First-principles data

- single interstitial Zr atom in a-Ti42C17N41, atom relaxed after insertion at the largest voids, unweighted mean over sites: PBEsol on r2SCAN geometries (remark: not checked against measurements; a learned potential made the glass) insertion energy relative to bulk Zr -2.53 eV
- interstitial O in amorphous In-Zn oxide (In:Zn = 1:1), at a site where it rests at charge 0 as a peroxide ion, with O bonded to Zn at 1.98 Å, Zn at 2.10 Å, In at 2.62 Å, and O bonded to Zn at 2.03 Å, In at 2.11 Å: DD-PBE0 (remark: a learned potential made the glass; not checked against measurements, and a related check on crystals missed; one site in one model) trap depth Ec − Et (0/-2) 0.78 eV, trap level Et − Ev (0/-2) 1.75 eV
- gaseous Rh(Me-amd)(CO), name: carbonyl(N,N'-dimethylacetamidinato)rhodium: ωB97X-D3(BJ) shortest central atom–ligand distance d(Rh–N) 1.986 Å, longest Rh–N distance from the central atom to a ligand 2.099 Å, centre-to-ligand Rh–C distance 1.842 Å, smallest angle between Rh–C and Rh–N bonds at the same Rh atom 99 degrees, largest carbon–rhodium–nitrogen bond angle 164 degrees, angle N-Rh-N 65 degrees
- an adlayer of NO on Si-terminated ZrSi2(021) (axes c < a < b), 0.92 nm² cell: optB88-vdW//rev-vdW-DF2 (remark: not checked against measurements; lies above a mixture of thinner and denser layers in rev-vdW-DF2) integral adsorption energy per adsorbate at 3.3 nm⁻² (negative if bound) -2.68 eV
- gaseous Mo(NtBu)2F2, name: bis(tert-butylimido)difluoromolybdenum: r2SCAN-D4//ωB97X-D3(BJ) (remark: not checked against measurements) vertical IP 8.54 eV, adiabatic ionization energy (AIE) 7.86 eV, VEA 0.09 eV, adiabatic EA 1.05 eV, anion VDE 1.68 eV
- BH2OH on W(110): r2SCAN+rVV10//rev-vdW-DF2 (remark: the same calculation in rev-vdW-DF2 missed its lab check) adsorption energy E_ads (negative = bound) -2.71 eV, formation energy w.r.t. BH3(g) + H2O(g) + H2(g) -4.12 eV
- substrate-free HfO2 film 8 cation layers thick, cut parallel to the (110) plane of the monoclinic P21/c crystal, O-to-N exchange at 3:2, 1× per face per 38 Å² cell: r2SCAN+rVV10 (remark: not checked against measurements) mean bond distance from surface N to its 3 nearest-neighbor cations 2.14 Å, mean Bader charge qB of μ_3-N at the surface -1.75 e, mean bond distance from surface O to its 3 nearest-neighbor cations 2.10 Å, mean Bader charge qB of μ_3-O at the surface -1.31 e
- loss of one H atom from adsorbed CH3NHCH2CH2N(CH3)CH3 to the Ni/Si-terminated NiSi(111) surface, leaving CH3N(CH3)CH2CH2NCH3* and H*: r2SCAN+rVV10//rev-vdW-DF2 (remark: the same calculation in rev-vdW-DF2 missed its lab check) activation energy (Ea) relative to the adsorbed reactant state 0.78 eV, ETS relative to the gas-phase reactant -1.36 eV
- amorphous Si3N4 with 4.3 NH2 and 4.3 NH per nm², reaction N-H* + Ru(dmpd)2 → N-Ru(dmpd)* + Hdmpd (Ru(dmpd)2 = bis(2,4-dimethylpentadienyl)ruthenium) at a full inhibitor layer of acetic acid (bound by AcOH + NH2* → C2H3O2* + NH3; 4.3 per nm²), less one molecule per cell,, 1.16 nm² cell, gas at 10 Pa: transition-state theory on HSE06-D3(BJ)//r2SCAN+rVV10 (remark: not checked against measurements; a spectator ligand has slipped on or left its metal; its edge-sharing tetrahedra may be unusually reactive; one patch of a glass that a learned potential made; the slab has a lower form; with estimated vibrations) log10 of the site-normalised net rate (s⁻¹) at 150 °C, parallel reactions not considered -30.9, log10 of the site-normalised net rate (s⁻¹) at 250 °C, parallel reactions not considered -25.4, log10 of the site-normalised net rate (s⁻¹) at 350 °C, parallel reactions not considered -21.7
- a-InGaZnO4 obtained at a quenching rate of 3 K ps⁻¹, O atom (bonded to 2 In, 1 Ga and 1 Zn; 3.77 Å from the defect) at an O vacancy (charge +2; the missing O was bonded to 3 In; nearest metals In at 2.2 Å, In at 2.3 Å, In at 2.4 Å, Zn at 2.8 Å and Ga at 3.4 Å): r2SCAN (remark: not checked against measurements; a learned potential made the glass; includes a lasting rearrangement of the glass; without the cell's charged background, about 0.2 eV higher per unit of positive charge; with the core hole its sign may differ) O 1s binding energy shift in the initial-state approximation, relative to the O mean in the pristine film 0.66 eV, initial-state O 1s core-level shift (CLS) from the same atom's binding energy in the pristine structure 0.48 eV
- BH3 on Cu(111): rev-vdW-DF2 (remark: this method missed its lab check on binding energies) G_ads (harmonic), 10 Pa, 200 °C -0.27 eV, G_ads (harmonic), 10 Pa, 300 °C -0.04 eV, G_ads (harmonic), 10 Pa, 400 °C 0.20 eV
- gaseous MoOBr, name: bromooxomolybdenum: PBE0-D3(BJ)//ωB97X-D3(BJ) (remark: not checked against measurements; a ground state's spin is unsure) adiabatic EA 1.33 eV, anion VDE 1.36 eV
- tausonite (STO), W at the Ti position, optimal growth conditions for doping, W at 0 eV and Ti at -3.6 eV on a chemical-potential scale where the pure elements are 0: r2SCAN with HSE06 band edges + a hydrogenic model with r2SCAN's band mass (remark: not checked against measurements) formation energy in the +1 charge state with the Fermi level at the valence band maximum -2.69 eV, formation energy in the 0 charge state with the Fermi level at the valence band maximum 0.65 eV
- otherwise clean In0.25Ga0.75N(10-10), reaction CH3* + H* → CH4(g) (recombinative desorption) at two bonded surface atoms (Ga-CH3 and N-H), 1.39 nm² cell: transition-state theory on r2SCAN+rVV10 (remark: this method missed its lab check on barriers; one random arrangement of the alloy) base-10 logarithm of the barrier-crossing rate constant in s⁻¹ at 700 °C 1.4, base-10 logarithm of the barrier-crossing rate constant in s⁻¹ at 900 °C 3.4, base-10 logarithm of the barrier-crossing rate constant in s⁻¹ at 1100 °C 4.8
- V_Si near the 4H-SiC/SiO2 interface, SiO2 on both polar faces, 3.2 Å from interface 1 toward the 4H-SiC bulk, Si face (0001) of 4H-SiC in contact with SiO2, C-coordinated site, CN = 4: HSE06 (remark: one site in one model; this method missed its lab check) optical transition level for charge -1 → -2 above EV of 4H-SiC 2.56 eV, energy gained by relaxing the defect in charge state -2 from the geometry of charge state -1 0.44 eV, optical transition level for charge -2 → -1 above EV of 4H-SiC 1.78 eV, energy gained by relaxing the defect in charge state -1 from the geometry of charge state -2 0.33 eV, 1D configuration coordinate offset ΔQ, charge states -1/-2 1.1 amu^½ Å
- non-crystalline Ga-Zn oxide of metal composition Ga:Zn = 1:5, O atom (bonded to 1 Ga and 2 Zn; 3.12 Å from the defect) at an O vacancy holding two H (charge +2; as one H on metal and a hydroxyl; the missing O was bonded to 4 Zn; nearest metals Zn at 2.1 Å, Zn at 2.2 Å, Zn at 2.3 Å, Zn at 2.8 Å and Zn at 3.7 Å): LAK on r2SCAN geometries (remark: such values missed their lab check; a learned potential made the glass) ¹⁷O quadrupolar coupling constant C_Q 3.57 MHz
- lutetium-doped wurtzite Al0.67Sc0.33N (2.08% of cation sites), zero pressure, one Al31Sc16LuN48 SQS, single-domain state: r2SCAN (remark: not checked against measurements) stiffness coefficient C11 306 GPa, stiffness coefficient C12 146 GPa, stiffness coefficient C13 132 GPa, stiffness coefficient C33 207 GPa, stiffness coefficient C44 102 GPa
- GaEt3 adsorbed on Si(100)-(2×1), with one OH and one H on each dimer, and every OH on the same side of the row, 0.85 intact molecules per nm²: r2SCAN+rVV10 (remark: not checked against measurements) adsorption energy (negative if bound) -1.02 eV
- bare TiN(100), RuO4 adsorbed on a full inhibitor layer of butylamine (bound by BuNH2 → C4H10N* + ½ H2; 5.6 per nm²), 1.78 nm² cell: rev-vdW-DF2//r2SCAN+rVV10 (remark: not checked against measurements; its electronic state is in doubt) adsorption energy of the intact molecule, negative when bound -1.86 eV
- gas-phase ion-pair formation e⁻ + TiCl2(NEtMe) → TiCl(NEtMe)⁺ + Cl⁻ + e⁻: B2GP-PLYP-D3(BJ)//ωB97X-D3(BJ) (remark: not checked against measurements) thermodynamic energy threshold E_thr at 0 K 7.65 eV
- CoSi2 (cobalt disilicide) [Fm-3m], fluorite structure, uniaxial tension along [100], all other stress components relaxed: r2SCAN tensile modulus at low strain 143 GPa
- homonuclear pair of neutral silicon atoms in isolation, lowest-energy electronic solution found, classical scattering integral over the repulsive part of the pair potential, energy as ECM: scalar-relativistic MP2 (remark: not checked against measurements) MTCS at 100 eV 2.72 Å², MTCS at 300 eV 1.46 Å², MTCS at 1000 eV 0.677 Å², MTCS at 3000 eV 0.268 Å²
- amorphous AlF3, reaction Al* + 3 F* + 3 HI(g) → Al vacancy + AlI3(g) + 3 HF(g) at a top Al atom (originally bonded to 5 F), 1.39 nm² cell: rev-vdW-DF2//r2SCAN+rVV10 (remark: r2SCAN+rVV10 missed its lab check on which materials etch; one site of one small amorphous model) energy of the overall reaction per atom removed 4.70 eV
- bixbyite indium(III) oxide [Ia-3], F–vacancy complex (F_O–Va_In), charge -1, spin 1/2, on the In site with 6 O at a mean 2.19 Å, about C1 symmetry, nucleus: In with 6 O at 2.11 to 2.27 Å, 2.27 Å from the atom with the most spin: HSE06 (remark: this charge is never the stable one; the sign means little, as η is near 1) quadrupolar coupling constant CQ of ¹¹⁵In -203 MHz, nuclear quadrupole coupling asymmetry η 0.94